Ag4CoSc5 (space group P4/mmm, no. 123) | MACE-MPA-0 (machine-learned potential) | volume per atom: 19.3 Å^3/atom
BaPd2Sr2 (space group Cmc21, no. 36), (1 0 0) facet, 6.7 Å slab | DFT-r2SCAN | surface energy σ: 0.61 J/m²
Co2Ge2NbV (space group Pm, no. 6), neutral niobium on the vanadium site (site 2 of 4), 48-atom simulation cell | DSH+SOC | theoretical widest band gap in the vicinity of the Fermi level: 1.177 eV | theoretical energy of the lowest unoccupied state relative to the highest occupied state: 1.177 eV
AuSbTe2 (space group Cmmm) | DFT-r2SCAN | density of states N(E) averaged over approximately EF ± 0.4 eV: 0.452 states/eV per atom